| Compound | Symmetry | Functional | Result |
|---|---|---|---|
| Ti2Ge2Nb2N3 | P-3m1 | r2SCAN | density 7.07 g/cm³; E_coh per atom 6.04 eV/atom; N(E_F) 0.479 per eV per atom |
| orthorhombic CsC5 | Cmmm | r²SCAN+rVV10 | density 4.05 g/cm³; energy relative to competing phases 42 meV/atom; E_coh per atom 6.60 eV/atom; N(E_F) 0.21 per eV per atom |
| triclinic LiHg10Zn6RuO18 | P1 | r2SCAN | density 8.69 g/cm³; energy relative to competing phases 143 meV/atom; E_coh per atom 2.83 eV/atom; N(E_F) 0.07 per eV per atom |
| trigonal Hf3ZrAsN4Te | P-3m1 | r2SCAN | density 9.29 g/cm³; E_coh per atom 6.50 eV/atom; N(E_F) 0.157 per eV per atom |
| trigonal Hf2CO2 | P-3m1 | r²SCAN+rVV10 | density 11.50 g/cm³; energy relative to competing phases 161 meV/atom; E_coh per atom 7.96 eV/atom |
| trigonal ZrTiGeO6 | P321 | PBEsol | density 5.32 g/cm³; energy relative to competing phases 37 meV/atom |
| orthorhombic LiZnTaO4 | Imma | r2SCAN | density 6.86 g/cm³; energy relative to competing phases 88 meV/atom; E_coh per atom 5.68 eV/atom |
| orthorhombic RuOsP | Pnma | r2SCAN | density 13.38 g/cm³; energy relative to competing phases 244 meV/atom; E_coh per atom 6.11 eV/atom; N(E_F) 0.52 per eV per atom |